First-principles data

cubic Tl3TaS4 (space group I-43m, No. 217) / r²SCAN+D3 / E_f: -0.80 eV/atom
PrB6 (space group Pm-3m) / r²SCAN+D3 (remark: 4f levels left out) / calculated Eg: 0.00 eV